{"compound": "Nb5As4", "space_group": "I4/m", "method": "isotropic Eliashberg theory in r²SCAN", "isotropic Eliashberg T_c (r2SCAN, SOC-corrected where applicable) [K]": 0.0}
{"compound": "Sc3ZnO", "space_group": "Pm-3m", "system": "spin-orbit: if heavy", "method": "isotropic Eliashberg theory in r²SCAN", "isotropic Eliashberg T_c (r2SCAN, SOC-corrected where applicable) [K]": 0.0}
{"compound": "ZrTi3N3", "space_group": "C2/m", "method": "isotropic Eliashberg theory in r²SCAN", "isotropic Eliashberg T_c (r2SCAN, SOC-corrected where applicable) [K]": 1.5}
{"compound": "HfTiN2", "space_group": "R-3m", "system": "spin-orbit: if heavy", "method": "Eliashberg theory (on r²SCAN's linear response, with PBEsol's spin-orbit correction)", "isotropic Eliashberg T_c (r2SCAN, SOC-corrected where applicable) [K]": 10.6, "r2SCAN superconducting critical temperature from the anisotropic Eliashberg equations with any spin–orbit coupling (SOC) correction applied [K]": 11.4, "r2SCAN electron-phonon coupling constant λ including any spin-orbit correction": 0.80, "Allen-Dynes logarithmic average frequency ω_ln (r2SCAN, any SOC correction included) [meV]": 26.8, "electronic heat capacity coefficient calculated with r2SCAN, after any correction for spin-orbit interaction [mJ/(mol K²)]": 6.57, "clean-limit λ_L (r2SCAN, SOC-corrected where applicable) [nm]": 38}
{"compound": "V5Si3", "space_group": "I4/mcm", "system": "spin-orbit: if heavy", "method": "isotropic Eliashberg theory in r²SCAN", "isotropic Eliashberg T_c (r2SCAN, SOC-corrected where applicable) [K]": 0.3}
{"compound": "TiV4C4", "space_group": "C2/m", "system": "spin-orbit: if heavy", "method": "isotropic Eliashberg theory in r²SCAN", "isotropic Eliashberg T_c (r2SCAN, SOC-corrected where applicable) [K]": 0.0}
{"compound": "YSc2Zr2N5", "space_group": "R-3m", "system": "spin-orbit: if heavy", "method": "isotropic Eliashberg theory in r²SCAN", "isotropic Eliashberg T_c (r2SCAN, SOC-corrected where applicable) [K]": 1.1}
{"compound": "Zr2TiN", "space_group": "Immm", "method": "isotropic Eliashberg theory in r²SCAN", "isotropic Eliashberg T_c (r2SCAN, SOC-corrected where applicable) [K]": 0.2}
{"compound": "LiMg3Ti2B12", "space_group": "P6mm", "system": "spin-orbit: if heavy", "method": "isotropic Eliashberg theory in r²SCAN", "isotropic Eliashberg T_c (r2SCAN, SOC-corrected where applicable) [K]": 6.5}
{"compound": "K3Sr2P", "space_group": "R-3m", "system": "spin-orbit: if heavy", "method": "isotropic Eliashberg theory in r²SCAN", "isotropic Eliashberg T_c (r2SCAN, SOC-corrected where applicable) [K]": 0.0}
{"compound": "Pd4Be7Si", "space_group": "P-3m1", "system": "spin-orbit: if heavy", "method": "isotropic Eliashberg theory in r²SCAN", "isotropic Eliashberg T_c (r2SCAN, SOC-corrected where applicable) [K]": 1.1}
{"compound": "TiPd5Hg2", "space_group": "P4/mmm", "system": "spin-orbit: if heavy", "method": "Eliashberg theory (on r²SCAN's linear response, with PBEsol's spin-orbit correction)", "isotropic Eliashberg T_c (r2SCAN, SOC-corrected where applicable) [K]": 0.0, "r2SCAN superconducting critical temperature from the anisotropic Eliashberg equations with any spin–orbit coupling (SOC) correction applied [K]": 0.0, "r2SCAN electron-phonon coupling constant λ including any spin-orbit correction": 0.16, "Allen-Dynes logarithmic average frequency ω_ln (r2SCAN, any SOC correction included) [meV]": 11.2, "electronic heat capacity coefficient calculated with r2SCAN, after any correction for spin-orbit interaction [mJ/(mol K²)]": 4.97, "electron–phonon coupling constant times mean square phonon energy [meV²]": 32}